{"formula": "the aqueous reaction H2O2 + Sc(OH)2(NHScF(OH)(H2O))(H2O) → ScF(OH)(OOH)(H2O) + Sc(OH)2(NH2)(H2O)", "case": "undissociated molecules at 1 mol/L in pure water, no explicit solvent", "xc": "LC-ωPBE-D3(BJ)/SMD//B3LYP-D4", "remark": "checked against only a few measurements", "ΔrG(25 °C) [kJ mol⁻¹]": -57.8}
{"formula": "the aqueous reaction HCl + AlCl2(SbH2)(H2O) → AlCl3(H2O) + SbH3", "case": "undissociated molecules at 1 mol/L in pure water, no explicit solvent", "xc": "DLPNO-CCSD(T)/CBS//B3LYP-D4 plus ωB97M-V/SMD solvation", "remark": "checked against only a few measurements", "ΔrG(25 °C) [kJ mol⁻¹]": -108.3}
{"formula": "aq. reaction producing Si(CH3)3(NH2) + SiF3(OH) from Si(CH3)3(NHSiF3) + H2O", "case": "1 M undissociated species in pure water, implicit solvent only", "xc": "r2SCAN-D4/SMD//B3LYP-D4", "remark": "checked against only a few measurements", "ΔrG(25 °C) [kJ mol⁻¹]": -22.2}
{"formula": "the aqueous reaction Si(NH2)(NHSiH3)3 + H3PO4 → NH3 + Si(NHSiH3)3(OP(O)(OH)2)", "case": "undissociated molecules at 1 mol/L in pure water, no explicit solvent", "xc": "r2SCAN-D4/SMD//B3LYP-D4", "remark": "checked against only a few measurements", "ΔrG(25 °C) [kJ mol⁻¹]": -50.5}
{"formula": "the aqueous reaction S(O)2(OH)(OOH) + H14Si9 (SMILES [SiH2]1[SiH]2[SiH2][SiH]3[SiH2][SiH]1[SiH2][SiH]3[SiH2]2) → H2SO4 + H14OSi9 (SMILES O[Si]12[SiH2][SiH]3[SiH2][SiH]([SiH2][SiH]1[SiH2]3)[SiH2]2)", "case": "undissociated molecules at 1 mol/L in pure water, no explicit solvent", "xc": "ωB97M-V/SMD//B3LYP-D4", "remark": "checked against only a few measurements", "ΔrG(25 °C) [kJ mol⁻¹]": -416.7, "ΔrE (electronic) [kJ mol⁻¹]": -422.8}
{"formula": "aq. reaction producing Si(CH3)(NH2)2(OOH) + SiH3(NH2) from Si(CH3)(NH2)2(NHSiH3) + H2O2", "case": "1 M undissociated species in pure water, implicit solvent only", "xc": "LC-ωPBE-D3(BJ)/SMD//B3LYP-D4", "remark": "checked against only a few measurements", "ΔrG(25 °C) [kJ mol⁻¹]": -22.3}
{"formula": "aqueous reaction SiF3(CH=CH2) + HF → CH2(=CH2) + SiF4", "case": "1 M undissociated species in pure water, implicit solvent only", "xc": "ωB97M-V/SMD//B3LYP-D4", "remark": "checked against only a few measurements; the continuum hydrates HF too weakly", "ΔrG(25 °C) [kJ mol⁻¹]": -103.2, "ΔrE (electronic) [kJ mol⁻¹]": -100.1}
{"formula": "aq. reaction producing HfF3(OH) + Hf(OH)4 from H2O + Hf(OH)3(OHfF3)", "case": "1 M undissociated species in pure water, implicit solvent only", "xc": "PBE0-D3(BJ)/SMD//B3LYP-D4", "remark": "checked against only a few measurements", "ΔrG(25 °C) [kJ mol⁻¹]": 11.7}
{"formula": "reaction of Si(OH)2(NH2)(N(SiH3)2) with H2O2 in water to form Si(OH)2(NH2)(OOH) and SiH3(NHSiH3)", "case": "1 M undissociated species in pure water, implicit solvent only", "xc": "ωB97M-V/C-PCM//B3LYP-D4", "remark": "checked against only a few measurements", "ΔrG(25 °C) [kJ mol⁻¹]": -22.0}
{"formula": "the aqueous reaction HCl + Mo(O)2(OH)(NHMo(O)2(OH)) → Mo(O)2(OH)(NH2) + Mo(O)2Cl(OH)", "case": "undissociated molecules at 1 mol/L in pure water, no explicit solvent", "xc": "ωB97M-V/C-PCM//B3LYP-D4", "remark": "checked against only a few measurements", "ΔrG(25 °C) [kJ mol⁻¹]": -77.8}
{"formula": "the aqueous reaction H2O + Al(OH)2(NHAlF2(H2O))(H2O) → Al(OH)2(NH2)(H2O) + AlF2(OH)(H2O)", "case": "undissociated molecules at 1 mol/L in pure water, no explicit solvent", "xc": "PBE0-D3(BJ)/SMD//B3LYP-D4", "remark": "checked against only a few measurements", "ΔrG(25 °C) [kJ mol⁻¹]": -23.7}
{"formula": "the aqueous reaction H2O2 + Si(OH)3(OSi(OH)2(NHSiH3)) → SiH3(NH2) + Si(OH)2(OOH)(OSi(OH)3)", "case": "undissociated molecules at 1 mol/L in pure water, no explicit solvent", "xc": "PBE0-D3(BJ)/SMD//B3LYP-D4", "remark": "checked against only a few measurements", "ΔrG(25 °C) [kJ mol⁻¹]": -7.9}
{"formula": "reaction H2O2 + Si(OH)3(OSiF2(OH)) → SiF2(OH)(OOH) + Si(OH)4 in aqueous solution", "case": "1 M undissociated species in pure water, implicit solvent only", "xc": "PBE0-D3(BJ)/SMD//B3LYP-D4", "remark": "checked against only a few measurements", "ΔrG(25 °C) [kJ mol⁻¹]": 34.4}
{"formula": "aq. reaction producing CH4 + Si(OH)2(ONH2)(OSiH3) from Si(OH)2(CH3)(OSiH3) + NH2OH", "case": "1 M undissociated species in pure water, implicit solvent only", "xc": "DLPNO-CCSD(T)/CBS//B3LYP-D4 plus ωB97M-V/SMD solvation", "remark": "checked against only a few measurements", "ΔrG(25 °C) [kJ mol⁻¹]": -88.0}
{"formula": "aqueous transformation of the reactants H2O2 and Ga(OH)2(NHGaF2(H2O))(H2O) into the products GaF2(OOH)(H2O) and Ga(OH)2(NH2)(H2O)", "case": "1 M undissociated species in pure water, implicit solvent only", "xc": "r2SCAN-D4/SMD//B3LYP-D4", "remark": "checked against only a few measurements", "ΔrG(25 °C) [kJ mol⁻¹]": 12.7}
{"formula": "the aqueous reaction HF + H16GeOSi9 (SMILES O[Si]12[SiH2][SiH]3[SiH2][SiH]([SiH2][SiH]([SiH2]3)[GeH2]1)[SiH2]2) → H17FGeOSi9 (SMILES O[Si]1(F)[SiH2][SiH]2[SiH2][SiH]([GeH3])[SiH2][SiH]([SiH2]2)[SiH2]1)", "case": "undissociated molecules at 1 mol/L in pure water, no explicit solvent", "xc": "PBE0-D3(BJ)/SMD//B3LYP-D4", "remark": "checked against only a few measurements; the continuum hydrates HF too weakly", "ΔrG(25 °C) [kJ mol⁻¹]": -55.6}